At the GGA-PBEsol level, CoFe3Ni4 (space group P4/mmm) (+3% shear strain between [100] and [001]) shows a mean distance to the closest neighbouring atom of 2.445 angstrom, a shortest Fe–neighbor distance in the first coordination shell of 2.452 angstrom and a d_max from Fe to its first coordination shell of 2.528 angstrom. According to HSE06+BSE, SnP₂O₆F₂ (space group P-3, trigonal) has a binding energy of the lowest Q = 0 exciton of 1.729 eV, an energy of the first bright exciton of 5.376 eV and a n at 589 nm including e–h interaction of 1.633. At the GGA-PBEsol level, W6PtAl (space group P4/mmm) (on the lattice of W6PtNi) shows a N(E) within ~0.2 eV of E_F of 0.540 states/eV per atom. At the WC level, LuCaLiF₆ (space group P3, trigonal) shows an average electron effective mass of 0.55 mₑ. At the GGA-PBEsol level, Nb4Pd3 (space group P6/mmm) shows a bulk modulus of 215 GPa. According to r²SCAN, SnMn₂ (space group P-62m, hexagonal) has a calculated band gap of 0.00 eV. At the GGA-PBEsol level, ordered CdS₀.₄Se₀.₆ (space group I4/mmm, tetragonal) (uniaxially strained by -1.2% along [001]) shows a mean atomic volume of 21.2 A^3/atom. At the r2SCAN+rVV10 level, MnGe₂SeTe₂ (space group I4/mmm, tetragonal) (remark: not the ground state) shows a magnetic moment per atom of 0.83 μ_B/atom. According to HSE, In2Al4As5Sb (space group P3m1) has a mean atomic volume of 25.7 A^3/atom. At the MACE-MPA-0 (machine-learned potential) level, ordered TaPtGe₀.₅Si₀.₅ (space group Pmc2₁, orthorhombic) shows an isotropic shear modulus μ (Hill approximation) of 68.91 GPa, a Hill-averaged Young's modulus of 189.1 GPa, an isotropic Poisson ratio (VRH) of 0.372, a longitudinal wave speed c_L in a polycrystal of 4.715 km/s, a transverse elastic wave velocity in the polycrystal of 2.128 km/s and a Debye temperature derived from elastic moduli of 286.5 K. At the SCAN level, CsInSe (space group P4/nmm) (remark: doubtful) shows a harmonic mean of the directional hole effective masses of 1.387 mₑ. At the GGA-PBEsol level, Co₄FeRe₃ (space group I4/mmm, tetragonal) shows an enthalpy of formation of 0.02 eV atom⁻¹. According to SevenNet-l3i5 (machine-learned potential), antiperovskite Mn4N (space group Pm-3m) has an isotropic shear modulus μ (Hill approximation) of 87.56 GPa, a Hill-averaged Young's modulus of 225.5 GPa, a stiffness matrix element C11 of 401.9 GPa, a stiffness matrix element C12 of 64.21 GPa, a stiffness matrix element C44 of 54.58 GPa and an isotropic Poisson ratio (VRH) of 0.287. According to GGA-PBEsol, t-zirconia (sheared by +1.5% between the [100] and [001] axes) has a calculated lowest direct bandgap of 4.133 eV. When ZrO2 (tetragonal, P42/nmc) is measured, the smallest direct gap is 5.87 eV (film, nanostructure, 5 nm layers in Al2O3 nanolaminate, Al2O3 absorption subtracted, optical transmission and reflection). At the GGA-PBEsol level, MoCu5 (space group P-62m) shows a mean atomic volume of 12.0 A^3/atom. According to PBEsol+DMFT, CaMnWO6 (space group P312) has a largest local d moment surviving at long times in the paramagnet of 2.953 μ_B and a highest instantaneous on-site magnetic moment of the d electrons of 3.155 μ_B. At the MS-B86bl level, AsOF (space group P21) shows an average electron effective mass of 1.11 mₑ. According to GGA-PBEsol, CsAuF4 (space group P4/mmm) has a reflectance (589 nm) of 50.83 %, a refractive index at a wavelength of 589 nm of 0.345, an Im(ñ) at 589 nm of 1.000, a refractive index at a wavelength of 193 nm of 1.308 and an Im(ñ) at 193 nm of 0.189. According to GGA-PBEsol, ordered AlP₀.₁₂₅As₀.₆₂₅Sb₀.₂₅ (space group R3m, rhombohedral) (+1% equibiaxial strain in (11-20)) has an elastic strain energy of 2.016 meV per atom and an avg. in-plane stress (+ = tension) of 1.369 GPa. At the r2SCAN+D3(BJ) level, C26H26S2 (space group P-1) shows a harmonic mean of the directional hole effective masses of 2.028 mₑ. According to GGA-PBEsol, cristobalite-type germanium dioxide (space group P4₁2₁2, tetragonal) (uniaxially strained by -1.6% along [110]) has an average electron effective mass of 0.45 mₑ. At the LDA level, rocksalt indium arsenide (space group Fm-3m, cubic) (pressurized to 3 GPa) shows a N(E) within ~0.2 eV of E_F of 0.515 states/eV per atom and a mean magnitude of the group velocity on the Fermi surface of 9.106 10⁵ m/s. According to mBEEF, SrLi₂O₂ (space group P-3m1, trigonal) has a harmonic mean of the directional hole effective masses of 1.168 mₑ. According to GGA-PBEsol, LaKO₂ (space group P6₃/mmc, hexagonal) has an enthalpy of formation of -2.69 eV atom⁻¹.